Within r²SCAN, Cu5Al in Amm2 is found to have a Bader partial charge averaged over Cu sites of -0.29 e and a Bader partial charge averaged over Al sites of 1.45 e.